We ran DFT (PBEsol) on interstitial carbon in the asymmetric (2 3̄ 5)/(1̄ 0 1̄) boundary with 104° misorientation in MnP-structured NiSi (ML-potential energy ranking 133 of 147 (1 = lowest energy), solute loading 0.79 atoms per nm²) (remark: not checked against measurements; may depend on the cell's size) and found that its segregation energy relative to the most stable site in bulk NiSi (negative if bound) is 0.32 eV.